DFT results

compound  space group  system  method  remark  surface energy [J/m2]
MgRb2ClBr3 (100)  Immm  7.5 Å thick layer  PBEsol  -  0.20
scheelite-type UGeO4 (001)  -  8.2 Å thick layer  PET-OMat-S+D3(BJ) (machine-learned potential)  -  1.11
HgS (100)  P4_2/mnm  14.3 Å thick layer  LDA  doubtful: it includes the strain energy of another functional's geometry  0.22
PdHfSi (010)  P2_1/m  5.8 Å thick layer  MACE-MPA-0 (machine-learned potential)  -  2.06
CoMo4Nb5 (110)  P4/mmm  9.0 Å thick layer  PBEsol  -  2.68
HgGeSe (110)  Pmn2_1  9.9 Å thick layer  PBEsol  -  0.27
Al2Pt5Mg (100)  I4/mmm  4.0 Å thick layer  HSE12  doubtful: it includes the strain energy of another functional's geometry  1.73
Nb2HfSb (001)  Cmcm  7.1 Å thick layer  AM05  doubtful: it includes the strain energy of another functional's geometry  2.07
Al5Zn2Sr (100)  Immm  10.4 Å thick layer  PBEsol  -  0.84
Mn2Ti3Hf (110)  P4/mmm  8.5 Å thick layer  r2SCAN  doubtful: a missing or small moment may come from starting with too little spin, or none  2.24
NbCaO3 (001)  Pnma  5.5 Å thick layer  BLYP  doubtful: it includes the strain energy of another functional's geometry  1.07
ZnCuTe2 (11-20)  P3m1  4.1 Å thick layer  HSEsol  doubtful: it includes the strain energy of another functional's geometry  0.33
CoTa4P (101)  P4/mcc  7.7 Å thick layer  SevenNet-l3i5 (machine-learned potential)  -  2.15
Mo2V (010)  Cmcm  19.5 Å thick layer  HSE06  doubtful: it includes the strain energy of another functional's geometry  3.32
Ca2SnTe3  Immm  (100) surface, 8.9 Å film  HSE06  doubtful  0.41
Ir4La8Ba (110)  C2/m  4.1 Å thick layer  HSE06  doubtful: it includes the strain energy of another functional's geometry  0.84
Sn2Al2Ba3 (100)  Immm  6.9 Å thick layer  r2SCAN  -  0.75
ZnNi2Co (100)  I4/mmm  3.5 Å thick layer  SOGGA  doubtful: it includes the strain energy of another functional's geometry  2.31
PbSe2 (100)  I4/mcm  9.6 Å thick layer  HSE06  doubtful: it includes the strain energy of another functional's geometry  0.33
Ni5Pt2 (100)  C2/m  4.0 Å thick layer  PBEsol  -  2.69
CrV7 (100)  I4/mmm  6.2 Å thick layer  HSE06  doubtful: it includes the strain energy of another functional's geometry  2.82
Ti3Nb2C5 (100)  C2/m  8.9 Å thick layer  r²SCAN+D3(BJ)-ATM  -  4.15
ZnHg2Se3 (11-20)  P3m1  4.2 Å thick layer  PBEsol  -  0.18
InKS (001)  Cmcm  12.0 Å thick layer  HSE06  doubtful: it includes the strain energy of another functional's geometry  0.20